DFT results

formula, symmetry, system, method, remark, γ_surf [J/m^2]
(1-10)-oriented Cs2Al2O9P2 surface, P-1, O termination above Cs and P, r²SCAN, -, 0.52
ZnSc2O4, Fd-3m, "(111) surface, ending in half a plane of Sc over Zn", r²SCAN, -, 1.56
(100)-oriented KN3H8 surface, C222_1, a half-occupied layer of K termination above 2 H, r2SCAN+rVV10, -, 0.29
ZrTiBi, I4/mmm, "(001) surface, ending in Zr over Bi", r²SCAN, -, 1.00
(10-1)-oriented Cu2Li2TeO6 surface, C2/m, O termination above 2 O, r²SCAN, -, 0.84
(10-1)-oriented VHgAgO4 surface, C2, O termination above O, r²SCAN, -, 0.36
ThCr2Ge2, I4/mmm, "(103) surface, ending in Cr over Ge", r²SCAN, -, 1.31
La3CrN5, I4/mcm, "(100) surface, ending in La over 2 N", r²SCAN, "The ionisation energy lies outside the usual range, so it may be wrong", 1.14
Co5Ga6, Immm, "(101) surface, ending in half a plane of Co over 2 Ga", r²SCAN, -, 1.73
(001)-oriented RuNbP surface, Pnma, Nb termination above P, r²SCAN, -, 2.74
HgCd4O5, I4/m, "(310) surface, ending in HgCd4O5 over HgCd4O5", r²SCAN, -, 0.62
(001)-oriented Nb2ZrC3 surface, Immm, a half-occupied layer of ZrC termination above NbC, r²SCAN, -, 2.36